## β-Si3N4(0001) with 6.0 NH2 and 6.0 NH per nm², etch step (*N)2(*NH)SiF + HF(g) → (*N)(*NH)SiF2 + *NH (HF breaking the Si-N back bond (to *N)), 1.50 nm² cell
ωB97M-V//r2SCAN+rVV10 with a CCSD(T) cluster correction results
remark: r2SCAN+rVV10 missed its lab check on barriers
intrinsic barrier from the adsorbed state: 1.34 eV
energy of the transition state relative to the isolated reactants: 0.71 eV
transition-state energy relative to the final state, ETS − EFS: 0.57 eV

## amorphous SiO₂ with an OH coverage of 4.1 nm⁻², etch step (*O)3SiF + HF(g) + HF(g) → (*O)2SiF2 + *OH + HF(g) (HF breaking the Si-O back bond, with a second HF as the proton's relay), initial bond lengths at one Si site: Si–F 1.59 Å, Si–O 1.60, 1.62, 1.63 Å, cell area 1.45 nm²
ωB97M-V//r2SCAN+rVV10 results
remark: r2SCAN+rVV10 missed its lab check on barriers; a higher saddle may lie on the way; one patch of a glass that a learned potential made; one site of one small amorphous model; the reference surface relaxed to a lower form; the surface is metastable, as it has a lower form
intrinsic barrier from the adsorbed state: 1.16 eV
energy of the transition state relative to the isolated reactants: 0.09 eV
ETS − E_products(ads): 1.57 eV

## hydroxylated α-Al₂O₃(0001) (15.3 bridging OH nm⁻²), reaction O-H* + Al(acac)3 → O-Al(acac)2* + Hacac (first ligand exchange), simulation cell of area 1.37 nm²
r2SCAN+rVV10 results
remark: this method missed its lab check on barriers; a higher saddle may lie on the way; crowded by its periodic images; other bonds change too
barrier height ΔE‡ referenced to the adsorbed reactant state: 0.95 eV
ΔE‡ relative to separated reactants: -0.53 eV
transition-state energy relative to the adsorbed products: 0.05 eV

## hydroxylated β-Ga2O3(010), with 5.8 terminal OH and 5.8 bridging OH per nm², reaction O-In(acac)2* + H2O → O-In(OH)(acac)* + Hacac (co-reactant's ligand exchange; following O-H* + In(acac)3 → O-In(acac)2* + Hacac; the grafted In is bonded to one O and two OH of the surface), 1.37 nm² cell
HSE06-D3(BJ)//r2SCAN+rVV10 results
remark: r2SCAN+rVV10 missed its lab check on barriers; a higher saddle may lie on the way; a lower path may exist; the barrier may be largely the molecule's release from another site; the reference surface relaxed to a lower form
forward reaction barrier from the adsorbed state: 1.69 eV
apparent activation energy (TS relative to the separated reactants): 0.82 eV
reverse activation barrier with an intermediate as starting state: 0.41 eV

## hydroxylated monoclinic HfO2(-111), with 2.3 terminal OH, 2.3 bridging OH and 2.3 H2O per nm², reaction O-H* + Hf(NEtMe)4 → O-Hf(NEtMe)3* + HNEtMe (first ligand exchange), 1.31 nm² cell
HSE06-D3(BJ)//r2SCAN+rVV10 results
remark: r2SCAN+rVV10 missed its lab check on barriers; other bonds change too
barrier height ΔE‡ referenced to the adsorbed reactant state: 0.07 eV

## amorphous InGaZnO₄ with a surface OH density of 6.9 nm⁻², reaction OH* + aniline → NHPh* + H2O (surface group's replacement), simulation cell of area 1.16 nm²
RPBE//r2SCAN+rVV10 results
remark: not checked against measurements; a higher saddle may lie on the way; one patch of a glass that a learned potential made; the barrier may be largely the molecule's release from another site
activation barrier (largest energy increase from a minimum to a saddle): 0.67 eV
ΔE‡ relative to separated reactants: 0.98 eV
reverse barrier, largest rise from a minimum to a saddle: 0.09 eV

## Ge(110), with one H on each top Ge atom, etch step F2(g) → F (on a further Ge) + F (on a further H), with the surface's Ge-Ge and Ge-H parted, which frees HF, with the surface's Ge-Ge formed (the first reaction of F2 near the Ge-Ge back bond of (*Ge)(*GeH)GeF2; once the site has reacted with 1 HF), 1.36 nm² cell
RPBE//r2SCAN+rVV10 results
remark: r2SCAN+rVV10 missed its lab check on barriers; another bond may react more easily; the saddle may be that of another motion
ΔE‡ relative to the adsorbed reactants: -0.02 eV
E(TS) − E(separated reactants): 0.01 eV
back-reaction barrier: 5.17 eV
overall reaction barrier, taken as the greatest climb from any state to one after it: 0.04 eV

## amorphous CaMgSi2O6, reaction Ca-O + NH3 → Ca-NH2 + H-O of one molecule with one Ca-O bond, at one 2.41 Å bond picked as typical, with the attacked Ca bonded to 7 O, and the leaving O to 1 Si and 3 Ca at angles of 98°, 101° and 161° to the bond
r2SCAN+rVV10 results
remark: barely checked against measurements; a learned potential made the glass; other bonds change too; probably about 0.2 eV too low, to judge by coupled cluster on molecules; the search is unsure in glasses with a metal; the attacked bond doesn't fully break
activation energy Ea from the lowest-energy pre-reaction state at the bond: 1.40 eV